r2SCAN predicts that the (101) face of VO (vanadium(II) oxide) [Pmmn] has an ionization potential (IP) of 1.98 eV.
r2SCAN predicts that the (100) face of yttrium molybdenum nitride (YMoN3) [Pna21] has an ionization potential (IP) of 6.01 eV.
r2SCAN predicts that the (110) surface of AgZnGaTe3 [I-42d] has an ionization potential (IP) of 5.37 eV.
r2SCAN gives the (11-20) surface of ZnAlPS [R3m] an ionization potential (IP) of 6.07 eV.
r²SCAN+rVV10 gives the (0001) face of lithium rhenium bromide (Li2ReBr6) [R-3] an ionization potential (IP) of 6.76 eV.
r²SCAN+rVV10 predicts that an In5P3Te3(010) slab [Pc] has an ionization potential (IP) of 5.12 eV.
r2SCAN gives the (112) surface of ZnBeTe2 [P-4m2] an ionization potential (IP) of 5.45 eV.
r2SCAN gives a Zn2GaAsN4(010) slab [Pmn21] an ionization potential (IP) of 5.39 eV.
r2SCAN predicts that a Ba3SeO6(111) slab [C2/m] has an ionization potential (IP) of 5.27 eV.
r2SCAN predicts that a Sr3GeN3(3-2-12) slab [R-3] has an ionization potential (IP) of 2.38 eV.
r²SCAN+rVV10 predicts that the (100) face of Se2O5 (diselenium pentoxide) [P21/c] has an ionization potential (IP) of 8.53 eV.
r²SCAN+rVV10 predicts that a Mg2SnGeN4(010) slab [Pc] has an ionization potential (IP) of 5.19 eV.
r2SCAN predicts that the (11-22) face of strontium calcium oxide (Sr2CaO3) [P-3m1] has an ionization potential (IP) of 3.95 eV.
r2SCAN predicts that a ZnIn2GeN4(102) slab [I-42m] has an ionization potential (IP) of 5.25 eV.
r²SCAN+U+rVV10 gives a hexagonal GST-124(0001) slab an ionization potential (IP) of 5.05 eV.
r²SCAN+rVV10 gives a HfSi6Te8(0001) slab [R-3] an ionization potential (IP) of 4.69 eV.
r2SCAN gives a K2V3O8 fresnoite(100) slab an ionization potential (IP) of 4.62 eV.
r²SCAN+rVV10 gives the (0001) surface of Sb(N3)3 [R-3] an ionization potential (IP) of 7.06 eV.
r²SCAN+U predicts that a schafarzikite-type NiSb2O4(110) slab has an ionization potential (IP) of 6.21 eV.
r²SCAN+rVV10 predicts that the (01-1) face of rubidium lead oxide (Rb2PbO2) [P-1] has an ionization potential (IP) of 3.35 eV.
r2SCAN gives a scheelite lanthanum orthoniobate(001) slab an ionization potential (IP) of 7.14 eV.
r²SCAN+rVV10 predicts that a defect chalcopyrite HgAl2Se4(100) slab [I-4] has an ionization potential (IP) of 6.21 eV.
r2SCAN gives the (210) face of sodium strontium antimonide (NaSrSb) [Pnma] an ionization potential (IP) of 4.04 eV.
r2SCAN gives a β-K2SO4-type dibarium silicate(001) slab an ionization potential (IP) of 3.93 eV.
r2SCAN gives the (001) face of Hf(CN2)2 (hafnium carbodiimide) [Pbcn] an ionization potential (IP) of 6.31 eV.
r²SCAN+rVV10 predicts that the (100) face of CaO (burnt lime) has an ionization potential (IP) of 4.28 eV.
r2SCAN predicts that an IrPS(100) slab [P213] has an ionization potential (IP) of 5.24 eV.
r2SCAN gives the (102) surface of CaSm2FeS5 [I4/mcm] (remark: 4f levels left out) an ionization potential (IP) of 4.60 eV.
r²SCAN+rVV10 gives the (112) face of magnesium cadmium selenide (MgCdSe2) [P-4m2] an ionization potential (IP) of 6.29 eV.
r2SCAN gives the (20-1) face of gallium titanium oxide (Ga4TiO8) [C2/m] an ionization potential (IP) of 8.17 eV.
Experimentally, Zn2SnO4 (Fd-3m) has an ionisation energy of 7.94 eV. r2SCAN predicts that the (010) face of Zn2SnO4 (dizinc stannate) [Pnma] has an ionization potential (IP) of 6.28 eV.
r²SCAN+rVV10 predicts that the (100) face of cadmium tin bromide (CdSnBr4) [C2/m] has an ionization potential (IP) of 6.35 eV.